Calculated properties

Task: estimate the transition-state theory on optB88-vdW//r2SCAN+rVV10 result for the reaction RuO4 → RuO3* + O* at a full inhibitor layer of trichloro(propyl)silane (bound by Si(nPr)Cl3 → SiC3H7Cl2* + Cl*; 1.7 per nm²) on bare TiN(100) (1.78 nm² cell, gas at 10 Pa) (remark: not checked against measurements; with estimated vibrations).
Answer: log10 of the back-reaction rate constant in s⁻¹ at 250 °C 9.1

Task: estimate the HSE06 hybrid DFT result for Mg_Ga in IGZO (R3m) (remark: a lower state may be missing; a further charge may be stable; not checked against measurements).
Answer: q_min (lowest stable charge state) -1 e

Task: estimate the scalar-relativistic r2SCAN result for a pair of neutral Sc and La atoms in vacuum (for the lowest-energy unrestricted determinant found).
Answer: ⟨S²⟩ at 1.3 Å 6.02, ⟨S²⟩ at 1.4 Å 6.01, ⟨S²⟩ at 1.5 Å 6.01, ⟨S²⟩ at 1.6 Å 6.01, ⟨S²⟩ at 1.8 Å 6.02 and ⟨S²⟩ at 2 Å 0.00

Task: estimate the DD-PBE0 result for interstitial H in amorphous In-Ga-Zn-O with an In:Ga:Zn atomic ratio of 4:1:1 (174-atom supercell, sample 1) (remark: a learned potential made the glass; not checked against measurements).
Answer: E_CBM − ε(+1/-1) for the lowest-energy site at each q (hydride only at q = -1) -1.04 eV and energy separation E_C − E_T for the +1/-1 transition between the lowest-energy sites of the two charge states -0.66 eV

Task: estimate the r2SCAN+rVV10 result for an unsupported (100) nanosheet comprising 6 cationic layers of antipolar Pbca-ZrO2 (indices referred to a 10.1 × 5.3 × 5.1 Å cell, 2 O adsorbed as peroxide per 27 Å² surface cell on each side) (remark: not checked against measurements; the k-mesh can miss a band edge).
Answer: χ (bulk CBM, two-surface average) 5.08 eV

Task: estimate the RPBE-D3//r2SCAN+rVV10 result for Cl adsorbed on the clean m-HfO2(-111) surface (surface concentration 0.76E14 cm-2) (remark: not checked against measurements).
Answer: adsorption energy (negative if bound) -1.31 eV and E_ad referenced to 0.5 Cl2 -0.01 eV

Task: estimate the r2SCAN ΔSCF on r2SCAN+rVV10 geometries result for an F atom (bonded to Al of the surface; accepting 2 H bonds from N) of reacted HF (split into F (on Al) and H (on N)) on (0001) face of AlN with three quarters of its outermost aluminum atoms bound to NH2 and the remainder to NH3 (areal coverage of 1.00 per square nanometer) (remark: its lab check passed, but had no case like this; the slab has an unscreened polarization field; the slab's own field lowers the top's lines by roughly 0.55 eV against the substrate's; other products may be lower).
Answer: E_B(F 1s) (adsorbate-free surface E_vac = 0, calibrated to one experimental line) 688.94 eV

Task: estimate the LAK + defect scattering theory result for Cu_Nb in niobium disilicide (P6222) (remark: not checked against measurements).
Answer: orientationally averaged specific residual resistivity (dilute limit) 84.9 μΩ cm per at.%

Q: What does RPBE give for interstitial H at the (011) twin boundary in C54 TiSi2 (one solute atom per 1.13 nm², with a the shortest axis and c the longest) (remark: not checked against measurements)?
A: The Δ(2γ_int) per solute atom in the Rice-Wang model, solute at its most stable site on either fracture surface (negative = embrittling) is -0.62 eV.

Q: What does ωB97M-V//ωB97X-D3(BJ) give for the gas-phase dissociation RuCpCl(CO)⁺ → RuCpCl + CO⁺ (remark: not checked against measurements)?
A: The dissociation energy at 0 K is 7.70 eV.

Q: What does transition-state theory on optB88-vdW//r2SCAN+rVV10 give for the reaction O-H* + Ru(tmm)(CO)3 → O-Ru(CO)3(tmm·H)* (Ru(tmm)(CO)3 = tricarbonyl(trimethylenemethane)ruthenium) at a full inhibitor layer of acetic acid (bound by AcOH + OH* → C2H3O2* + H2O; 0.7 per nm²) on amorphous SiO2 with a methylated surface, used as a model of SiOCH, having 2.8 Si-CH3 and 1.4 OH per square nanometer (surface cell area 1.45 nm², p = 10 Pa) (remark: not checked against measurements; one patch of a glass that a learned potential made; the product can fall back, so it assumes a further step that takes 1 s; the slab may have a lower form; with estimated vibrations)?
A: The log₁₀ of the net reaction rate per surface site (s⁻¹) at 150 °C, side reactions ignored is -25.7, the log₁₀ of the net reaction rate per surface site (s⁻¹) at 250 °C, side reactions ignored is -23.4 and the log₁₀ of the net reaction rate per surface site (s⁻¹) at 350 °C, side reactions ignored is -21.9.

Task: estimate the rev-vdW-DF2 result for Hf(CH3NCH2) adsorbed on Hf/N-terminated HfN(100) (remark: the program warned about an electronic state).
Answer: length of the Hf–N bond in the adsorbed state 2.18 Å and length of the C–N bond in the adsorbed state 1.46 Å

Task: estimate the r2SCAN meta-GGA result for the 10 non-hydroxyl O atoms (those within 4 Å of the defect) at interstitial H (charge -1; as a hydroxyl; nearest metals Ga at 2.4 Å, In at 2.4 Å, Ga at 2.4 Å, In at 2.7 Å and Ga at 2.7 Å) in amorphous In-Ga oxide (In:Ga = 2:1) (remark: not checked against measurements; a learned potential made the glass; the structure isn't a minimum in HSE06; metals trap two of the electrons, and in HSE06 such forms are almost never as stable as charge +1; without the cell's charged background, about 0.2 eV higher per unit of positive charge).
Answer: average initial-state O 1s core-level binding energy shift relative to the same atoms in the defect-free structure -0.13 eV

Task: estimate the HISS result for O vacancy decorated with 2 F atoms near the amorphous HfO2/amorphous InGa3Zn2O8 interface (6.3 Å into the a-InGa3Zn2O8 from interface 1) (remark: one site in one model; not checked against measurements).
Answer: energy required to remove 2 F as free atoms, with the charge staying at 0 8.86 eV and energy released on binding 2 free F atoms, for E_F = E_CBM of amorphous InGa3Zn2O8 8.86 eV

Task: estimate the PBEsol + Boltzmann transport result for tetragonal NiZn (remark: the same calculation in r2SCAN missed its lab check).
Answer: phonon-limited electrical resistivity along a at 373 K 6.17 micro-ohm cm, c-axis phonon-limited resistivity at 373 K 3.04 micro-ohm cm and average electrical resistivity over crystal directions at 373 K, phonon scattering only 4.59 micro-ohm cm

Task: estimate the TASK result for interstitial H near the interface of SiO2 on the polar faces of 4H-SiC (1.0 Å into the 4H-SiC from interface 1, the Si face, (0001), of 4H-SiC against SiO2, bonded to 1 C + 1 Si at charge +1, bonded to 3 Si at charge -1) (remark: one site in one model; a metastable level in HSE06; its depth differs with its charge; the same calculation in HSE06 missed its lab check).
Answer: E(0/-1) − E_V in terms of the 4H-SiC valence band edge 0.90 eV

Task: estimate the ωB97M-V//ωB97X-D3(BJ) result for dissociative electron attachment to gas-phase AlCl2Br yielding Cl⁻ and AlClBr (remark: not checked against measurements).
Answer: thermodynamic energy threshold E_thr at 0 K 1.39 eV

Task: estimate the r2SCAN meta-GGA result for a Ga dangling bond (backed by three As) with added H near the interface of Al2O3 on In0.5Ga0.5As(110) (d = 0.8 Å from interface 2 into In0.5Ga0.5As, lower In0.5Ga0.5As(110)/Al2O3 interface) (remark: one site in one model; shallow levels aren't counted; a lower structure may be missing).
Answer: equilibrium defect charge state across the full band gap of In0.5Ga0.5As 0.00 e

Q: What does PBE0-D3(BJ)//ωB97X-D3(BJ) give for gaseous dioxane (name: 1,4-dioxane)?
A: The VIE is 9.05 eV and the adiabatic IP is 8.70 eV.

Task: estimate the rev-vdW-DF2 result for the reaction Ru(CH3C(CH2)CHC(CH2)CH2)(EtCp)* → Ru(EtCp)* + CH3C(CH2)CHC(CH2)CH2* on Ru(10-15) (remark: this method missed its lab check).
Answer: energy barrier for the surface reaction from the adsorbed initial state 0.15 eV

Task: estimate the harmonic transition-state theory on r2SCAN+rVV10//rev-vdW-DF2 result for AlH3Cl* + TiCl3* -> TiHCl3* + AlH2Cl* on γ-TiAl(110) with Al termination (remark: the same calculation in rev-vdW-DF2 missed its lab check on barriers; a bond is so stretched that an adsorbate may be little more than its pieces; the energy of spin polarization is rev-vdW-DF2's; the slab's lower magnetic state isn't used).
Answer: lg(k_f/s⁻¹) at 200 °C, site-normalised, unit coverages 12.0, lg(k_f/s⁻¹) at 300 °C, site-normalised, unit coverages 12.1 and lg(k_f/s⁻¹) at 400 °C, site-normalised, unit coverages 12.2

Task: estimate the r2SCAN+rVV10//rev-vdW-DF2 result for breakdown of CHC already adsorbed on molybdenum (111) into CH* and adsorbed C (remark: the same calculation in rev-vdW-DF2 missed its lab check).
Answer: energy barrier for the surface reaction from the adsorbed initial state 1.44 eV

Q: What does ωB97X-D3(BJ) give for gaseous WO2(OH)(OtBu)⁺ (doublet, cation of: (tert-butoxo)(hydroxo)dioxotungsten)?
A: The Hirshfeld spin population of the OH ligand is 0.00 and the Hirshfeld spin on the OC(CH3)3 fragment is 0.96.

Q: What does r2SCAN+rVV10 give for vacancy-compensated Lu-doped Pca2₁ ZrO2, Lu on 6.25% of cation sites and vacancies on 1.56% of O sites ((001) thin film under +2% epitaxial strain, equal biaxial, one Zr30Lu2O63 SQS supercell, single-domain, Cartesian 1 along the longest lattice vector of the polar cell, 3 along +P with fluorite as the zero of polarization) (remark: not checked against measurements)?
A: The e33 is -2.02 C/m², the e31 is -2.58 C/m², the e32 is -1.98 C/m², the e15 is -0.46 C/m² and the e24 is 0.55 C/m².